DFT results

1. rhombohedral NbSiSe3 (R-3, #148): r²SCAN+rVV10 enthalpy of formation -0.7 eV/atom
2. tetragonal Ti2SrBa2O7 (I4/mmm, #139): r2SCAN meta-GGA enthalpy of formation -3.3 eV/atom